Computed values

rock-salt CsH (space group Fm-3m) by DFT (PBE) (remark: without LO-TO splitting) -> maximum zone-center phonon frequency (no LO-TO splitting) 353 cm-1